Simulation summary

Q: What does r2SCAN+rVV10 give for carbon diselenide (space group Pbcn) (external pressure of 2 GPa) (remark: doubtful: it includes the strain energy of another functional's geometry)?
A: The enthalpy difference with respect to the P42/mnm structure is -17.96 meV/atom.